DFT results

Formula, Space group, System, Theory, Remark, Result
pair of neutral O and Sr atoms in vacuum, -, "ΔE = E_pair − ΣE_atom, lowest electronic state identified", scalar-relativistic r2SCAN, not checked against measurements, interaction potential at an internuclear distance of 1.6 Å -3.055 eV
non-crystalline InGaZnO4, -, "Zn atom (bonded to 4 O; 3.99 Å from the defect) at interstitial H (charge -1; as a hydroxyl; nearest metals Zn at 2.4 Å, Ga at 2.4 Å, Zn at 2.5 Å, In at 2.7 Å and In at 2.8 Å)", r²SCAN, "not checked against measurements; a learned potential made the glass; metals trap two of the electrons, and in HSE06 such forms are almost never as stable as charge +1; without the cell's charged background, about 0.2 eV higher per unit of positive charge; with the core hole its sign may differ", "initial-state chemical shift of the Zn 1s binding energy from its mean in the defect-free film -0.22 eV; Zn 1s BE shift (initial state only, same atom, defective minus pristine) -0.12 eV"
bare W(110), -, "N,N-dimethylaniline adsorbed, 1.13 nm² cell, gas at 10 Pa", transition-state theory on optB88-vdW//r2SCAN+rVV10, not checked against measurements, "log10 of the equilibrium fractional coverage by the intact molecule at 250 °C, ignoring reactions 0.0"
C, Fd-3m, "N on C's site, with the pure elements as reservoirs", rev-vdW-DF2 with HSE06 band edges, not checked against measurements, defect formation energy with EF halfway between the VBM and CBM 2.99 eV; most stable charge state with the Fermi level at midgap 1 e
3C-SiC (F-43m) containing 1.5×10²¹ cm⁻³ of substitutional N_C (3.12% of the C sublattice), -, "neutral dopants in a periodic supercell, undoped r2SCAN lattice parameters, without SOC", LAK on r2SCAN geometries, not checked against measurements, Fermi level position above the CBM 0.608 eV
pair of neutral Cu and Ru atoms in vacuum, -, "lowest-energy state found, zero impact parameter, as a function of c.m. collision energy", scalar-relativistic ωB97M-V, not checked against measurements, minimum interatomic separation R_min in a collision at 1000 eV 0.607 Å; minimum interatomic separation R_min in a collision at 3000 eV 0.4338 Å
Rh, Fm-3m, "isolated 1.76 nm thick (111) slab, thickness: 8 atomic layers, top-side adsorbate: ordered N at 8 atoms/nm², temperature: 300 K, transport direction: [10-1], partitioning: atomic-sphere projection", r²SCAN, "magnetic here, unlike the bulk, perhaps spuriously; functionals differ widely on its moments; the adsorbed layer is unstable against desorbing as molecules", "ballistic conductance projected onto layer 6 from the top, normalized to the total 11.4 %; ballistic conductance projected onto layer 7 from the top, normalized to the total 13.4 %; ballistic conductance projected onto layer 8 from the top, normalized to the total 14.2 %"
post-reaction complex of the ligand exchange PtCl2(CO)2 + BH3 → PtHCl(CO)2 + BH2Cl in the gas phase, -, S = 0, r2SCAN-D4//ωB97X-D3(BJ), not checked against measurements, enthalpy relative to the separated reactants at 298 K -103.5 kJ mol⁻¹
surface reaction MoO2I2* + H* ⟶ MoO2I* + HI* on the Mo(110) slab, -, -, harmonic transition-state theory on r2SCAN+rVV10//rev-vdW-DF2, "the same calculation in rev-vdW-DF2 missed its lab check on barriers; no saddle, and the path may rise further", "log10 of the forward rate constant in s⁻¹ at 200 °C, per site at unit coverages -11.7; log10 of the forward rate constant in s⁻¹ at 300 °C, per site at unit coverages -7.3; log10 of the forward rate constant in s⁻¹ at 400 °C, per site at unit coverages -4.2"
amorphous indium-gallium oxide (1:5 In:Ga), -, "Ga atom (bonded to 5 O; 2.61 Å from the defect) at an O vacancy holding two H (charge +2; as one H on metal and a hydroxyl; the missing O was bonded to 3 Ga; nearest metals Ga at 2.0 Å, Ga at 2.2 Å, Ga at 2.6 Å, Ga at 3.2 Å and Ga at 3.4 Å)", r²SCAN, such values missed their lab check; a learned potential made the glass, ⁷¹Ga quadrupolar coupling constant C_Q 20.8 MHz; asymmetry parameter of the nuclear quadrupole interaction 0.64
single Ni atom on freestanding graphene containing a V6 pore (one missing hexagon), -, at the site where it adsorbs, r2SCAN+rVV10, -, Ni Bader charge 0.63 e; Ni magnetic moment (Hirshfeld) 0.04 μB; total spin moment M_tot 1 μB; d_min(Ni–C) 1.78 Å
"(Al, Gd)-codoped ZrO2 in the antipolar Pbca structure (6.25% and 6.25% cation substitution, respectively, with compensating vacancies at 3.12% of O sites)", -, "zero stress, one Zr28Al2Gd2O62 special quasirandom structure (SQS)", r2SCAN+rVV10, -, ECN(Al) 5.5; average bond length lav of Al 1.933 Å; ECN(Zr) 6.6; average bond length lav of Zr 2.139 Å; ECN(Gd) 6.4; average bond length lav of Gd 2.310 Å
"slab model of the tetragonal HfO2 (110) surface (P42/nmc, free-standing, 2 cation layers)", -, "H2O adsorbed on both surfaces at 2 per 26 Å² each, indexed to lattice parameters 3.6, 3.6 and 5.2 Å", PBEsol on r2SCAN+rVV10 geometries, the same calculation in r2SCAN+rVV10 missed its lab check; the bare film was held to its symmetry, adsorption energy per H2O relative to the bare film (negative if favorable) -2.494 eV
gas-phase dissociative electron attachment e⁻ + RuMeF2 → RuF2⁻ + CH3, -, -, PBE0-D3(BJ)//ωB97X-D3(BJ), not checked against measurements, thermodynamic energy threshold E_thr at 0 K 0.19 eV
AlNi, Pm-3m, "vacancy-mediated magnesium diffusion, on the Ni sublattice, in a pair with one Ni vacancy", RPBE on r2SCAN geometries, the same calculation in r2SCAN missed its lab check; an upper bound, activation energy for diffusion with a frozen-in vacancy concentration 2.36 eV
amorphous indium-zinc oxide (1:5 In:Zn), -, "O atom (bonded to 4 Zn; 2.74 Å from the defect) at interstitial H (charge -1; as a hydroxyl; nearest metals Zn at 2.3 Å, Zn at 2.3 Å, Zn at 2.6 Å, Zn at 2.7 Å and Zn at 2.9 Å)", LAK on r2SCAN geometries, "such values missed their lab check; a learned potential made the glass; it may ionize in a larger cell; metals trap two of the electrons, and in HSE06 such forms are almost never as stable as charge +1", ¹⁷O QCC (C_Q) -2.28 MHz
Lu-substituted wurtzite AlN (8.33% cation-site substitution), -, "(0001) film under -1% biaxial strain, one quasirandom Al44Lu4N48 supercell, lowest of the unconstrained polarization-reversal paths found, 48 f.u. reversed", r2SCAN+rVV10, -, transition-state volume per cation 21.79 Å³; c/a ratio at the saddle point 1.649; computed electronic band gap (at the transition state) 4.10 eV
amorphous In-Ga-Zn oxide (In:Ga:Zn = 2:2:1), -, "O atom (bonded to 3 In and 1 Ga at 1.84 to 2.40 Å), defect-free, quenched sample 3", LAK on r2SCAN geometries, such values missed their lab check; a learned potential made the glass, ¹⁷O QCC (C_Q) 0.88 MHz
one HCl molecule on free-standing monolayer h-BN with a triangular nine-atom hole (six B and three N) whose 9 rim atoms each carry one H, -, physisorbed, r2SCAN+rVV10, the molecule can also react with the sheet, maximum displacement of the membrane atoms 0.28 Å; net spin magnetic moment μs 0.00 μB
Ge, -, "divacancy (Vac_{Ge}–Vac_{Ge}), at the measured lattice, charge -3, spin 1/2, about C1 symmetry, nucleus: Ge with 4 Ge at 2.46 to 2.52 Å, 5.63 Å from the atom with the most spin", HSE, "probably depends on the cell's size; sensitive to the k-mesh; rough, as it's sensitive to the k-mesh; the isotropic part lacks core polarization", a_iso(⁷³Ge) -23.2 MHz; ⁷³Ge axial hyperfine parameter b (defined by A∥ = a + 2b) -2.00 MHz
InAs, -, "titanium incorporated on the indium sublattice (Ti_{In}), chemical potentials referenced to the elemental phases", rev-vdW-DF2 with HSE06 band edges, not checked against measurements, defect formation energy with EF halfway between the VBM and CBM -0.37 eV; most stable charge state with the Fermi level at midgap 1 e
aqueous species RuO2(OH)(H2O)2⁺, -, "trigonal-bipyramidal coordination, total spin 0", B3LYP-D4/C-PCM with no outer waters, "a closed shell was kept, though an open one is lower", length of the terminal Ru–oxo bond 1.676 Å; bond length R(Ru–OH) 1.875 Å; shortest Ru–O(aqua) bond length 2.062 Å; length of the longest ruthenium–water bond 2.101 Å
(0001) surface of β-Si3N4 covered by 6.0 NH2 and 6.0 NH per nm², -, "reaction N-Ta(NtBu)(NEt2)2* + NH3 → N-Ta(NtBu)(NH2)(NEt2)* + HNEt2 (co-reactant's ligand exchange; following N-H* + Ta(NtBu)(NEt2)3 → N-Ta(NtBu)(NEt2)2* + HNEt2; the grafted Ta is bonded to one NH of the surface), A = 1.50 nm² per surface cell", r2SCAN+rVV10, -, interatomic distance of the newly created Ta-N bond in the reaction product 1.99 Å
SiCl4 adsorbed on amorphous SiO2 with 4.1 Si-CH3 per nm², -, "coverage 0.69 per nm², intact", rev-vdW-DF2//r2SCAN+rVV10, "not checked against measurements; one small patch, and a learned potential made the glass; at best metastable, as a reacted form is lower in r2SCAN+rVV10", Ead (negative values indicate attraction to the surface) -0.38 eV